Relaxed structures from a DFT study of these cases:
- AlCl3 adsorbed on a full inhibitor layer of aniline (bound by aniline → C6H6N* + ½ H2; 2.7 per nm²) on bare W(110)
- the reaction AlCl3 → AlCl2* + Cl* at a full inhibitor layer of aniline (bound by aniline → C6H6N* + ½ H2; 2.7 per nm²) on bare W(110)
- the reaction [C6H6N]* + AlCl3 → Cl* + [C6H6N]AlCl2* at a full inhibitor layer of aniline (bound by aniline → C6H6N* + ½ H2; 2.7 per nm²) on bare W(110)
- AlCl3 adsorbed on a full inhibitor layer of aniline (bound by aniline → C6H6N* + ½ H2; 2.7 per nm²), less one molecule per cell, on bare W(110)
- the reaction AlCl3 → AlCl2* + Cl* at a full inhibitor layer of aniline (bound by aniline → C6H6N* + ½ H2; 2.7 per nm²), less one molecule per cell, on bare W(110)

They can include metastable forms and reference structures, such as a clean host or a free molecule. Learned potentials proposed many of the starting structures, and made any amorphous part.

A slab (AlC24Cl3H24N4W84), relaxed in r2SCAN+rVV10 with the first 42 atoms held:
140
Lattice="12.9382 0 0 -5.9863 11.47 0 0 0 27.5" pbc="T T F"
W 3.862 0.273 6
W 11.586 0.819 6
W 6.373 1.365 6
W 1.159 1.912 6
W 8.883 2.458 6
W 3.669 3.004 6
W -1.545 3.55 6
W 6.179 4.096 6
W 0.965 4.643 6
W 8.69 5.189 6
W 3.476 5.735 6
W -1.738 6.281 6
W 5.986 6.827 6
W 0.772 7.374 6
W 8.497 7.92 6
W 3.283 8.466 6
W -1.931 9.012 6
W 5.793 9.558 6
W 0.579 10.104 6
W -4.635 10.651 6
W 3.09 11.197 6
W 0 0 8.235
W 7.724 0.546 8.235
W 2.51 1.092 8.235
W 10.235 1.639 8.235
W 5.021 2.185 8.235
W -0.193 2.731 8.235
W 7.531 3.277 8.235
W 2.317 3.823 8.235
W 10.042 4.37 8.235
W 4.828 4.916 8.235
W -0.386 5.462 8.235
W 7.338 6.008 8.235
W 2.124 6.554 8.235
W -3.09 7.101 8.235
W 4.635 7.647 8.235
W -0.579 8.193 8.235
W 7.145 8.739 8.235
W 1.931 9.285 8.235
W -3.283 9.832 8.235
W 4.441 10.378 8.235
W -0.772 10.924 8.235
W -1.54 3.553 10.439
W 6.195 4.072 10.438
W 8.712 5.202 10.448
W 0.767 7.4 10.433
W 0.59 10.114 10.434
W 3.091 11.177 10.449
W 3.873 0.286 10.458
W 11.585 0.84 10.454
W 6.358 1.352 10.473
W 1.162 1.914 10.53
W 8.884 2.451 10.471
W 3.665 3.006 10.529
W 0.975 4.643 10.495
W 3.467 5.739 10.498
W -1.748 6.283 10.467
W 5.993 6.827 10.465
W 8.494 7.924 10.484
W 3.281 8.458 10.45
W -1.942 9.013 10.466
W 5.8 9.561 10.519
W -4.635 10.648 10.504
W 10.259 1.703 12.569
W 7.55 3.29 12.57
W -0.382 5.503 12.57
W 7.307 6.031 12.603
W -0.61 8.188 12.591
W -3.294 9.779 12.622
W 4.383 10.432 12.6
W 7.779 0.573 12.731
W 2.603 1.046 12.712
W -0.172 2.771 12.679
W 10.019 4.388 12.65
W 4.915 4.837 12.676
W 2.067 6.557 12.66
W -3.036 7.101 12.719
W 4.587 7.669 12.697
W 1.904 9.281 12.699
W -0.749 10.903 12.655
W 12.77 0.007 12.819
W 5.105 2.157 12.781
W 7.07 8.709 12.756
W 2.297 3.889 12.861
N 2.662 5.572 14.41
N 0.99 3.115 14.451
N 9.937 5.67 14.454
C 0.096 9.494 14.528
C 4.024 6.038 14.557
C -5.252 10.382 14.603
C -3.889 11.008 14.554
C 0.944 1.712 14.658
C 6.414 5.415 14.678
C 6.124 0.486 14.756
C 2.201 0.989 14.818
C 5.014 5.003 14.799
C 6.801 6.829 14.78
H -0.5 8.618 14.835
C 1.526 9.39 14.835
C 2.251 10.643 14.786
C -0.627 10.74 14.793
C 7.572 0.476 14.892
H 9.028 5.467 14.858
C 4.335 7.412 14.881
C 5.714 7.812 14.853
C -0.316 1.101 14.984
H 4.417 1.445 15.042
N 5.412 1.698 15.049
H -0.607 6.819 15.015
H 7.719 9.349 14.963
H 7.097 4.711 15.148
H -3.141 10.416 15.088
C 6.542 11.164 15.05
H 0.608 3.672 15.214
H 3.273 10.633 15.168
H 11.791 1.73 15.288
H 2.155 5.46 15.285
C -2.043 5.288 15.434
H 7.674 7.035 15.395
H 3.604 8.043 15.364
H 5.913 8.728 15.392
H 8.039 1.256 15.482
H 4.728 4.201 15.462
H 1.847 8.609 15.517
H -1.48 10.72 15.459
H 5.677 10.696 15.502
C -0.825 5.947 15.617
H 2.797 1.335 15.663
H 9.66 3.679 16.147
C 10.601 4.202 16.275
C 0.057 5.55 16.625
H 0.958 6.13 16.8
Al 5.591 2.159 16.917
Cl 7.292 3.389 17.304
C -1.452 3.804 17.263
Cl 3.721 3.099 17.428
C -0.241 4.475 17.449
H 11.224 2.972 17.905
Cl 5.774 0.316 17.967
H 0.444 4.175 18.232

A slab (AlC24Cl3H24N4W84), relaxed in r2SCAN+rVV10 with the first 42 atoms held:
140
Lattice="12.9382 0 0 -5.9863 11.47 0 0 0 27.5" pbc="T T F"
W 3.862 0.273 6
W 11.586 0.819 6
W 6.373 1.365 6
W 1.159 1.912 6
W 8.883 2.458 6
W 3.669 3.004 6
W -1.545 3.55 6
W 6.179 4.096 6
W 0.965 4.643 6
W 8.69 5.189 6
W 3.476 5.735 6
W -1.738 6.281 6
W 5.986 6.827 6
W 0.772 7.374 6
W 8.497 7.92 6
W 3.283 8.466 6
W -1.931 9.012 6
W 5.793 9.558 6
W 0.579 10.104 6
W -4.635 10.651 6
W 3.09 11.197 6
W 0 0 8.235
W 7.724 0.546 8.235
W 2.51 1.092 8.235
W 10.235 1.639 8.235
W 5.021 2.185 8.235
W -0.193 2.731 8.235
W 7.531 3.277 8.235
W 2.317 3.823 8.235
W 10.042 4.37 8.235
W 4.828 4.916 8.235
W -0.386 5.462 8.235
W 7.338 6.008 8.235
W 2.124 6.554 8.235
W -3.09 7.101 8.235
W 4.635 7.647 8.235
W -0.579 8.193 8.235
W 7.145 8.739 8.235
W 1.931 9.285 8.235
W -3.283 9.832 8.235
W 4.441 10.378 8.235
W -0.772 10.924 8.235
W -1.549 3.552 10.438
W 6.2 4.073 10.444
W 0.769 7.4 10.433
W 3.284 8.455 10.448
W 0.588 10.112 10.433
W 3.874 0.285 10.457
W 11.587 0.841 10.46
W 6.359 1.353 10.474
W 1.161 1.913 10.532
W 8.885 2.455 10.476
W 3.664 3.001 10.529
W 0.973 4.642 10.493
W 8.704 5.2 10.458
W 3.464 5.739 10.493
W -1.75 6.28 10.463
W 5.989 6.824 10.463
W 8.491 7.922 10.48
W -1.938 9.014 10.46
W 5.799 9.561 10.516
W -4.634 10.655 10.496
W 3.096 11.175 10.451
W 10.258 1.708 12.576
W 7.554 3.309 12.585
W 4.895 4.824 12.649
W -0.385 5.506 12.556
W 7.299 6.041 12.644
W -0.601 8.164 12.6
W -3.29 9.785 12.613
W 4.388 10.428 12.607
W 7.783 0.574 12.72
W 2.619 1.04 12.73
W -0.189 2.784 12.677
W 10.035 4.398 12.686
W 2.073 6.55 12.667
W -3.065 7.116 12.695
W 4.611 7.647 12.708
W 7.072 8.749 12.7
W 1.916 9.27 12.691
W -0.736 10.89 12.654
W 12.785 0.035 12.826
W 5.104 2.131 12.777
W 2.277 3.883 12.87
N 0.99 3.056 14.438
N 2.616 5.563 14.432
N 9.938 5.728 14.426
C 0.167 9.45 14.502
C 0.962 1.647 14.645
C 3.995 5.974 14.577
C -5.199 10.339 14.58
C -3.833 10.971 14.563
C 6.345 5.209 14.719
C 6.178 0.443 14.752
C 2.237 0.954 14.834
C 4.928 4.883 14.786
C 6.81 6.575 14.832
C 5.791 7.638 14.843
H -0.392 8.539 14.796
C 1.595 9.357 14.822
C 2.315 10.612 14.755
C -0.571 10.69 14.782
C 7.626 0.439 14.876
H 9.041 5.557 14.874
C 4.385 7.333 14.889
H 7.771 9.292 14.904
C -0.282 1.026 15.021
H 4.482 1.408 15.102
N 5.476 1.658 15.066
H 7 4.44 15.123
H -3.088 10.392 15.115
H 3.341 10.61 15.129
C 6.593 11.093 15.067
H 0.664 3.617 15.221
H 11.816 1.634 15.336
H 2.08 5.559 15.299
H 4.581 4.051 15.38
H 3.701 8.003 15.389
H 6.055 8.546 15.37
H 8.097 1.222 15.458
H -1.446 3.883 15.501
C -2.039 5.924 15.475
H 7.679 6.749 15.464
H 1.922 8.57 15.491
H 5.74 10.596 15.51
H -1.409 10.657 15.469
H 2.815 1.308 15.688
H -2.541 7.985 15.755
C -1.269 4.858 15.94
C -1.91 7.168 16.096
Al 5.784 2.098 16.927
C -0.34 5.05 16.962
C -0.978 7.363 17.108
Cl 7.571 3.239 17.209
H 0.233 4.209 17.343
C -0.175 6.308 17.532
Cl 3.972 3.066 17.561
H -0.874 8.343 17.562
Cl 5.952 0.229 17.95
H 0.547 6.455 18.325

A slab (C24H24N4W84), relaxed in r2SCAN+rVV10 with the first 42 atoms held:
136
Lattice="12.9382 0 0 -5.9863 11.47 0 0 0 25" pbc="T T F"
W 3.862 0.273 6
W 11.586 0.819 6
W 6.373 1.365 6
W 1.159 1.912 6
W 8.883 2.458 6
W 3.669 3.004 6
W -1.545 3.55 6
W 6.179 4.096 6
W 0.965 4.643 6
W 8.69 5.189 6
W 3.476 5.735 6
W -1.738 6.281 6
W 5.986 6.827 6
W 0.772 7.374 6
W 8.497 7.92 6
W 3.283 8.466 6
W -1.931 9.012 6
W 5.793 9.558 6
W 0.579 10.104 6
W -4.635 10.651 6
W 3.09 11.197 6
W 0 0 8.235
W 7.724 0.546 8.235
W 2.51 1.092 8.235
W 10.235 1.639 8.235
W 5.021 2.185 8.235
W -0.193 2.731 8.235
W 7.531 3.277 8.235
W 2.317 3.823 8.235
W 10.042 4.37 8.235
W 4.828 4.916 8.235
W -0.386 5.462 8.235
W 7.338 6.008 8.235
W 2.124 6.554 8.235
W -3.09 7.101 8.235
W 4.635 7.647 8.235
W -0.579 8.193 8.235
W 7.145 8.739 8.235
W 1.931 9.285 8.235
W -3.283 9.832 8.235
W 4.441 10.378 8.235
W -0.772 10.924 8.235
W 3.871 0.272 10.445
W 0.76 7.403 10.434
W 3.287 8.452 10.445
W 0.59 10.108 10.432
W 3.114 11.17 10.418
W 11.592 0.84 10.462
W 6.351 1.363 10.463
W 1.154 1.915 10.527
W 8.889 2.464 10.479
W 3.638 3.012 10.481
W -1.551 3.552 10.451
W 6.2 4.077 10.46
W 0.964 4.647 10.494
W 8.695 5.185 10.479
W 3.46 5.744 10.485
W -1.754 6.29 10.478
W 5.996 6.819 10.462
W 8.493 7.92 10.494
W -1.934 9.021 10.485
W 5.809 9.553 10.518
W -4.628 10.653 10.506
W 7.852 0.532 12.581
W 10.259 1.713 12.605
W 4.845 4.865 12.633
W -0.388 5.517 12.555
W -0.601 8.243 12.629
W -3.282 9.8 12.645
W 4.407 10.415 12.579
W 2.632 1.065 12.7
W 5.034 2.157 12.653
W -0.18 2.771 12.684
W 7.512 3.28 12.713
W 9.991 4.368 12.674
W 7.299 5.994 12.658
W 2.07 6.567 12.659
W -3.039 7.108 12.721
W 4.621 7.628 12.716
W 7.098 8.735 12.704
W 1.925 9.243 12.677
W -0.688 10.93 12.703
W 12.791 0.012 12.831
W 2.275 3.901 12.857
N 6.298 2.154 14.361
N 2.673 5.565 14.413
N 0.994 3.12 14.462
N 9.957 5.699 14.462
C 6.64 0.757 14.551
C 4.049 5.984 14.582
C -5.093 10.379 14.628
C -3.742 11.049 14.587
C 8.056 0.48 14.743
C 1.005 1.718 14.689
C 2.475 10.539 14.678
C 2.286 1.041 14.816
C 4.996 4.91 14.818
C 5.815 7.692 14.822
C 0.095 9.821 14.764
C -0.361 11.207 14.845
C 6.412 5.267 14.854
H 9.058 5.457 14.866
C 6.839 6.635 14.88
C 4.404 7.363 14.88
C 1.521 9.468 14.856
C -0.228 1.065 15.019
H 7.891 9.349 14.99
H 3.499 10.345 15.023
H -0.774 7.112 15.064
H -2.958 10.506 15.125
C 6.679 11.126 15.076
H 6.048 2.641 15.223
H 0.593 3.671 15.218
H -0.591 9.097 15.205
H 8.67 1.196 15.284
H 11.859 1.666 15.321
H 7.081 4.54 15.308
H 2.135 5.505 15.276
H 6.066 8.618 15.323
H 4.636 4.05 15.377
C -1.999 5.402 15.437
H 7.748 6.869 15.427
H 3.708 8.008 15.402
H 2.993 1.456 15.531
H 1.787 8.62 15.48
H 5.838 10.621 15.531
H -1.218 11.468 15.458
C -0.868 6.199 15.638
H 9.894 3.654 16.118
C -2.169 4.281 16.269
C 0.071 5.876 16.619
H 0.911 6.543 16.784
C -1.235 3.963 17.24
C -0.097 4.754 17.418
H -1.39 3.091 17.865
H 0.627 4.509 18.185

A slab (AlC24Cl3H24N4W84), relaxed in r2SCAN+rVV10 with the first 42 atoms held:
140
Lattice="12.9382 0 0 -5.9863 11.47 0 0 0 27.5" pbc="T T F"
W 3.862 0.273 6
W 11.586 0.819 6
W 6.373 1.365 6
W 1.159 1.912 6
W 8.883 2.458 6
W 3.669 3.004 6
W -1.545 3.55 6
W 6.179 4.096 6
W 0.965 4.643 6
W 8.69 5.189 6
W 3.476 5.735 6
W -1.738 6.281 6
W 5.986 6.827 6
W 0.772 7.374 6
W 8.497 7.92 6
W 3.283 8.466 6
W -1.931 9.012 6
W 5.793 9.558 6
W 0.579 10.104 6
W -4.635 10.651 6
W 3.09 11.197 6
W 0 0 8.235
W 7.724 0.546 8.235
W 2.51 1.092 8.235
W 10.235 1.639 8.235
W 5.021 2.185 8.235
W -0.193 2.731 8.235
W 7.531 3.277 8.235
W 2.317 3.823 8.235
W 10.042 4.37 8.235
W 4.828 4.916 8.235
W -0.386 5.462 8.235
W 7.338 6.008 8.235
W 2.124 6.554 8.235
W -3.09 7.101 8.235
W 4.635 7.647 8.235
W -0.579 8.193 8.235
W 7.145 8.739 8.235
W 1.931 9.285 8.235
W -3.283 9.832 8.235
W 4.441 10.378 8.235
W -0.772 10.924 8.235
W 3.881 0.293 10.443
W 11.6 0.823 10.412
W 0.757 7.388 10.429
W 3.27 8.457 10.446
W 0.593 10.117 10.432
W 6.372 1.35 10.492
W 1.159 1.922 10.531
W 8.881 2.456 10.462
W 3.669 3.014 10.506
W -1.536 3.564 10.475
W 6.195 4.074 10.452
W 0.978 4.642 10.498
W 8.718 5.209 10.47
W 3.468 5.738 10.496
W -1.75 6.271 10.471
W 5.997 6.82 10.477
W 8.489 7.917 10.482
W -1.945 9.008 10.456
W 5.789 9.553 10.497
W -4.635 10.64 10.498
W 3.09 11.184 10.456
W 10.269 1.673 12.553
W 7.566 3.299 12.571
W -0.42 5.523 12.623
W -0.62 8.186 12.559
W -3.292 9.799 12.603
W 4.381 10.427 12.6
W 2.617 1.043 12.662
W -0.116 2.706 12.689
W 10.051 4.311 12.689
W 4.93 4.844 12.702
W 7.339 6.065 12.652
W 2.024 6.558 12.66
W 4.541 7.683 12.678
W 1.896 9.279 12.676
W -0.744 10.909 12.651
W 7.806 0.557 12.811
W 5.079 2.16 12.84
W 2.327 3.914 12.841
W -3.073 7.158 12.797
W 7.023 8.707 12.753
W 6.791 11.441 12.752
N 1.169 3.133 14.448
N 2.585 5.599 14.417
C -0.028 9.513 14.468
C -3.824 11.007 14.543
C 6.11 0.501 14.646
C 6.316 5.572 14.621
C 3.931 6.096 14.558
C -5.19 10.409 14.599
C 1.138 1.747 14.682
C 6.664 7.014 14.742
H -0.657 8.648 14.736
C 2.188 10.502 14.737
C 2.333 0.97 14.806
N 5.48 1.766 14.786
Cl -1.532 4.75 14.764
C 4.947 5.089 14.821
N -3.13 7.633 14.803
C 5.545 7.952 14.841
C 1.388 9.295 14.786
C -0.7 10.781 14.773
C -0.162 1.172 14.861
Al 9.123 1.985 14.897
C 4.194 7.484 14.87
H -4.106 7.867 14.926
C 7.556 0.376 14.969
H 7.717 9.403 15.021
H -3.072 10.374 15.016
C 6.628 11.241 14.973
H 7.057 4.931 15.077
H 11.978 1.817 15.2
H 0.686 3.687 15.154
H 3.185 10.442 15.178
H 2.053 5.539 15.282
H 3.423 8.098 15.307
H 5.713 8.893 15.349
H 3.183 1.347 15.367
H 5.931 2.387 15.453
H 4.729 4.304 15.539
H 7.447 7.164 15.485
H 1.621 8.509 15.499
H -1.531 10.816 15.465
H 5.75 10.85 15.463
H -0.614 6.923 15.604
H 7.768 0.78 15.968
C -2.543 7.769 16.059
Cl 8.103 3.427 16.194
C -1.23 7.376 16.369
Cl 10.176 1.043 16.617
H -4.326 8.653 16.898
C -3.304 8.341 17.099
C -0.716 7.554 17.644
H 0.3 7.237 17.851
C -2.784 8.514 18.37
C -1.481 8.124 18.655
H -3.402 8.959 19.141
H -1.07 8.259 19.647

A slab (AlC24Cl3H24N4W84), relaxed in r2SCAN+rVV10 with the first 42 atoms held:
140
Lattice="12.9382 0 0 -5.9863 11.47 0 0 0 27.5" pbc="T T F"
W 3.862 0.273 6
W 11.586 0.819 6
W 6.373 1.365 6
W 1.159 1.912 6
W 8.883 2.458 6
W 3.669 3.004 6
W -1.545 3.55 6
W 6.179 4.096 6
W 0.965 4.643 6
W 8.69 5.189 6
W 3.476 5.735 6
W -1.738 6.281 6
W 5.986 6.827 6
W 0.772 7.374 6
W 8.497 7.92 6
W 3.283 8.466 6
W -1.931 9.012 6
W 5.793 9.558 6
W 0.579 10.104 6
W -4.635 10.651 6
W 3.09 11.197 6
W 0 0 8.235
W 7.724 0.546 8.235
W 2.51 1.092 8.235
W 10.235 1.639 8.235
W 5.021 2.185 8.235
W -0.193 2.731 8.235
W 7.531 3.277 8.235
W 2.317 3.823 8.235
W 10.042 4.37 8.235
W 4.828 4.916 8.235
W -0.386 5.462 8.235
W 7.338 6.008 8.235
W 2.124 6.554 8.235
W -3.09 7.101 8.235
W 4.635 7.647 8.235
W -0.579 8.193 8.235
W 7.145 8.739 8.235
W 1.931 9.285 8.235
W -3.283 9.832 8.235
W 4.441 10.378 8.235
W -0.772 10.924 8.235
W 3.871 0.286 10.449
W 6.199 4.079 10.446
W 0.771 7.398 10.43
W 3.28 8.459 10.448
W 0.589 10.108 10.431
W 11.59 0.835 10.451
W 6.365 1.346 10.473
W 1.158 1.912 10.533
W 8.89 2.463 10.475
W 3.668 3.005 10.52
W -1.55 3.548 10.461
W 0.974 4.639 10.487
W 8.708 5.206 10.467
W 3.469 5.741 10.493
W -1.757 6.271 10.467
W 5.99 6.827 10.464
W 8.485 7.922 10.479
W -1.943 9.009 10.452
W 5.795 9.563 10.518
W -4.631 10.653 10.496
W 3.093 11.186 10.464
W 7.537 3.311 12.542
W 10.22 1.679 12.59
W -0.382 5.487 12.56
W 7.296 6.043 12.645
W 2.085 6.554 12.643
W -0.6 8.175 12.578
W -3.293 9.788 12.614
W 4.388 10.426 12.615
W -0.767 10.882 12.633
W 7.735 0.553 12.719
W 2.617 1.054 12.713
W -0.139 2.762 12.675
W 4.897 4.831 12.662
W -3.037 7.125 12.695
W 4.613 7.655 12.718
W 7.066 8.747 12.703
W 1.909 9.269 12.71
W 12.773 0.019 12.824
W 5.096 2.146 12.776
W 10.059 4.417 12.766
W 2.285 3.887 12.864
N 2.649 5.551 14.404
C 6.124 0.442 14.535
N 1.008 3.091 14.472
N -2.975 5.895 14.483
C 0.108 9.449 14.535
H 8.17 1.317 14.577
C 4.024 5.965 14.581
C -5.186 10.357 14.59
C -3.826 10.996 14.551
C 0.991 1.684 14.668
H -0.238 6.336 14.66
C -0.636 10.698 14.746
C 2.258 0.978 14.822
Cl 9.889 2.897 14.797
C 4.963 4.884 14.826
C 6.374 5.234 14.788
H 9.031 5.73 14.842
C 5.792 7.659 14.842
H -0.479 8.562 14.843
C 2.275 10.596 14.789
C 6.819 6.602 14.86
C 4.387 7.336 14.889
H 7.791 9.316 14.926
C 1.534 9.357 14.859
C 7.576 0.431 14.992
C -0.256 1.056 15.004
N 5.523 1.721 14.952
H -3.07 10.408 15.075
C 6.613 11.122 15.064
H 0.573 3.635 15.217
H 7.046 4.479 15.185
H 3.304 10.574 15.157
H 4.569 1.54 15.265
H 11.853 1.671 15.326
H 2.116 5.471 15.265
H 4.635 4.03 15.406
H 3.694 7.988 15.402
H 6.045 8.575 15.361
H 7.692 6.814 15.473
H 1.867 8.546 15.497
H 5.754 10.638 15.51
H -1.419 10.723 15.495
C -2.134 5.838 15.618
C -0.747 6.007 15.583
H 2.879 1.317 15.652
Al 6.712 1.53 16.474
H 1.072 6.133 16.723
C 0.007 5.924 16.751
H 9.142 5.403 16.905
C -2.724 5.564 16.858
Cl 7.567 3.215 17.424
Cl 5.723 0.315 17.908
C -1.968 5.458 18.014
C -0.591 5.642 17.972
H 0.004 5.585 18.875
H -2.462 5.232 18.951

A slab (AlC24Cl3H24N4W84), relaxed in r2SCAN+rVV10 with the first 42 atoms held:
140
Lattice="12.9382 0 0 -5.9863 11.47 0 0 0 27.5" pbc="T T F"
W 3.862 0.273 6
W 11.586 0.819 6
W 6.373 1.365 6
W 1.159 1.912 6
W 8.883 2.458 6
W 3.669 3.004 6
W -1.545 3.55 6
W 6.179 4.096 6
W 0.965 4.643 6
W 8.69 5.189 6
W 3.476 5.735 6
W -1.738 6.281 6
W 5.986 6.827 6
W 0.772 7.374 6
W 8.497 7.92 6
W 3.283 8.466 6
W -1.931 9.012 6
W 5.793 9.558 6
W 0.579 10.104 6
W -4.635 10.651 6
W 3.09 11.197 6
W 0 0 8.235
W 7.724 0.546 8.235
W 2.51 1.092 8.235
W 10.235 1.639 8.235
W 5.021 2.185 8.235
W -0.193 2.731 8.235
W 7.531 3.277 8.235
W 2.317 3.823 8.235
W 10.042 4.37 8.235
W 4.828 4.916 8.235
W -0.386 5.462 8.235
W 7.338 6.008 8.235
W 2.124 6.554 8.235
W -3.09 7.101 8.235
W 4.635 7.647 8.235
W -0.579 8.193 8.235
W 7.145 8.739 8.235
W 1.931 9.285 8.235
W -3.283 9.832 8.235
W 4.441 10.378 8.235
W -0.772 10.924 8.235
W 3.871 0.285 10.449
W 6.201 4.078 10.446
W 0.77 7.399 10.433
W 3.281 8.459 10.448
W -1.938 9.01 10.447
W 0.589 10.109 10.433
W 11.592 0.835 10.456
W 6.366 1.346 10.473
W 1.157 1.912 10.536
W 8.892 2.464 10.478
W 3.665 3.002 10.523
W -1.553 3.548 10.46
W 0.972 4.641 10.49
W 8.704 5.204 10.466
W 3.466 5.74 10.491
W -1.755 6.27 10.465
W 5.986 6.825 10.463
W 8.483 7.922 10.473
W 5.794 9.563 10.516
W -4.632 10.655 10.489
W 3.097 11.187 10.467
W 7.538 3.32 12.547
W 10.227 1.682 12.601
W -0.379 5.497 12.563
W 2.086 6.553 12.648
W -0.594 8.164 12.59
W -3.289 9.788 12.602
W 4.393 10.425 12.617
W -0.762 10.878 12.631
W 7.743 0.562 12.717
W 2.625 1.039 12.73
W -0.149 2.772 12.669
W 4.888 4.821 12.652
W 7.287 6.043 12.663
W -3.066 7.136 12.662
W 4.614 7.649 12.722
W 7.063 8.753 12.684
W 1.914 9.268 12.709
W 12.794 0.03 12.827
W 5.094 2.132 12.775
W 10.061 4.422 12.779
W 2.273 3.882 12.873
N 2.616 5.555 14.414
N -2.986 5.92 14.431
C 6.146 0.431 14.538
N 1.019 3.018 14.459
C 0.151 9.435 14.535
H 8.189 1.321 14.562
C 1.017 1.602 14.636
C 3.996 5.943 14.581
C -5.154 10.304 14.578
C -3.787 10.936 14.558
C 6.325 5.139 14.746
C -0.606 10.678 14.744
C 2.293 0.918 14.836
Cl 9.975 2.898 14.821
C 4.905 4.833 14.808
C 5.815 7.579 14.844
H -0.417 8.533 14.84
C 2.306 10.6 14.781
H 9.054 5.795 14.886
C 6.814 6.494 14.855
C 4.401 7.302 14.895
H 7.815 9.252 14.885
C 1.575 9.358 14.861
C 7.599 0.431 14.988
C -0.224 0.982 15.019
N 5.538 1.708 14.953
H -0.645 4.812 14.974
H 6.977 4.361 15.133
H -3.036 10.342 15.081
H 3.339 10.587 15.141
C 6.648 11.054 15.074
H 4.588 1.522 15.274
H 0.693 3.528 15.278
H 2.051 5.616 15.257
H 11.892 1.602 15.351
H 4.557 3.987 15.387
C -2.066 6.322 15.439
H 3.73 7.974 15.414
H 6.101 8.485 15.364
H 7.653 6.651 15.532
H 1.917 8.545 15.49
H 5.789 10.557 15.507
H -1.386 10.694 15.497
C -0.839 5.683 15.606
H 2.886 1.257 15.687
H -3.356 7.876 16.166
C -2.404 7.371 16.302
Al 6.75 1.548 16.463
C 0.027 6.079 16.624
H 0.946 5.531 16.808
C -1.525 7.784 17.292
Cl 7.631 3.245 17.366
C -0.302 7.138 17.459
Cl 5.769 0.342 17.917
H -1.79 8.613 17.938
H 0.376 7.449 18.244

A slab (C24H24N4W84), relaxed in r2SCAN+rVV10 with the first 42 atoms held:
136
Lattice="12.9382 0 0 -5.9863 11.47 0 0 0 25" pbc="T T F"
W 3.862 0.273 6
W 11.586 0.819 6
W 6.373 1.365 6
W 1.159 1.912 6
W 8.883 2.458 6
W 3.669 3.004 6
W -1.545 3.55 6
W 6.179 4.096 6
W 0.965 4.643 6
W 8.69 5.189 6
W 3.476 5.735 6
W -1.738 6.281 6
W 5.986 6.827 6
W 0.772 7.374 6
W 8.497 7.92 6
W 3.283 8.466 6
W -1.931 9.012 6
W 5.793 9.558 6
W 0.579 10.104 6
W -4.635 10.651 6
W 3.09 11.197 6
W 0 0 8.235
W 7.724 0.546 8.235
W 2.51 1.092 8.235
W 10.235 1.639 8.235
W 5.021 2.185 8.235
W -0.193 2.731 8.235
W 7.531 3.277 8.235
W 2.317 3.823 8.235
W 10.042 4.37 8.235
W 4.828 4.916 8.235
W -0.386 5.462 8.235
W 7.338 6.008 8.235
W 2.124 6.554 8.235
W -3.09 7.101 8.235
W 4.635 7.647 8.235
W -0.579 8.193 8.235
W 7.145 8.739 8.235
W 1.931 9.285 8.235
W -3.283 9.832 8.235
W 4.441 10.378 8.235
W -0.772 10.924 8.235
W -1.552 3.557 10.445
W 0.766 7.403 10.433
W 3.285 8.456 10.448
W 0.591 10.11 10.436
W 3.103 11.172 10.444
W 3.881 0.289 10.457
W 11.589 0.844 10.463
W 6.358 1.35 10.467
W 1.156 1.916 10.53
W 8.887 2.457 10.479
W 3.651 3.007 10.51
W 6.198 4.07 10.451
W 0.968 4.644 10.495
W 8.696 5.194 10.469
W 3.464 5.741 10.489
W -1.753 6.284 10.464
W 5.988 6.819 10.464
W 8.487 7.918 10.483
W -1.935 9.018 10.46
W 5.8 9.558 10.515
W -4.633 10.659 10.493
W 10.264 1.712 12.583
W 7.565 3.314 12.596
W 4.871 4.813 12.639
W -0.389 5.512 12.555
W 2.078 6.563 12.646
W -0.603 8.197 12.611
W -3.283 9.788 12.603
W 4.399 10.419 12.601
W 7.811 0.556 12.687
W 2.622 1.047 12.704
W -0.19 2.782 12.689
W 10.028 4.397 12.708
W 7.288 6.029 12.682
W -3.065 7.129 12.669
W 4.619 7.634 12.723
W 7.077 8.749 12.682
W 1.924 9.267 12.696
W -0.71 10.891 12.669
W 12.79 0.03 12.831
W 5.087 2.126 12.807
W 2.256 3.892 12.863
N 2.605 5.564 14.411
N 9.926 5.757 14.429
N 1.01 3.036 14.461
C 3.988 5.941 14.57
C 0.125 9.538 14.605
C -5.166 10.327 14.571
C -3.797 10.957 14.555
C 6.266 0.555 14.677
C 1 1.625 14.663
N 5.637 1.83 14.733
C 2.341 10.621 14.737
C 7.716 0.483 14.845
C 2.276 0.939 14.813
C 4.881 4.819 14.805
C 6.305 5.1 14.774
H 9.004 5.705 14.846
C 5.826 7.552 14.841
C 1.568 9.398 14.841
C -0.541 10.832 14.814
C 6.81 6.451 14.87
C 4.406 7.296 14.892
H -0.464 8.668 14.943
H 7.803 9.273 14.872
C -0.246 1.006 15.03
H -0.639 4.769 14.952
H -3.045 10.363 15.085
H 3.375 10.574 15.091
C 6.625 11.072 15.068
H 6.941 4.301 15.154
H 11.857 1.627 15.337
H 0.703 3.562 15.276
H 2.045 5.634 15.256
H 8.198 1.255 15.436
H 4.5 3.981 15.376
C -2.119 6.206 15.432
H 3.74 7.975 15.409
H 6.126 8.458 15.354
H -1.424 10.901 15.439
H 7.651 6.608 15.543
H 1.905 8.599 15.492
H 5.774 10.567 15.507
H 2.967 1.316 15.565
H 5.074 1.984 15.566
C -0.865 5.62 15.599
H -3.462 7.718 16.16
C -2.498 7.239 16.301
C -0.022 6.034 16.627
H 0.921 5.524 16.803
C -1.642 7.669 17.303
C -0.398 7.066 17.477
H -1.948 8.477 17.958
H 0.262 7.39 18.272
